Calculated properties

hexagonal WZrSe<sub>4</sub> (P-6m2); LDA (remark: doubtful: it includes the strain energy of another functional's geometry); E<sub>f</sub>: -0.83 eV atom⁻¹
PdPt (Imma); LDA; volume: 14.5 Å3/atom
monoclinic PdNiSi<sub>2</sub> (P2<sub>1</sub>/m), biaxial ε<sub>∥</sub> = +1%, (001) plane; MACE-MPA-0 (machine-learned potential); energy relative to the unstrained structure: 1.745 meV per atom; mean in-plane stress σ<sub>∥</sub> (positive = tensile): 2.048 GPa
hexagonal VHI (P6<sub>3</sub>/mmc), 4 GPa; r²SCAN; net magnetization: 1.00 μB per atom
HfZrO4 (Pc), +1% biaxial strain in the (100) plane; SevenNet-l3i5 (machine-learned potential); energy relative to the unstrained structure: 2.442 meV per atom; mean in-plane stress σ<sub>∥</sub> (positive = tensile): 3.281 GPa
orthorhombic KFe<sub>2</sub>F<sub>7</sub> (Cmmm); PBE+U; net magnetization: 0.00 μB per atom
InGaS2, sheet, +0.5% uniaxial strain along a shortest lattice vector; GGA-PBEsol; theoretical E<sub>g</sub>^dir: 1.857 eV
langasite-type Ba<sub>3</sub>Ga<sub>3</sub>Si<sub>2</sub>NbO<sub>14</sub>, shear strain of +5.4% between the [1-100] and [0001] directions; GGA-PBEsol; theoretical energy gap: 3.49 eV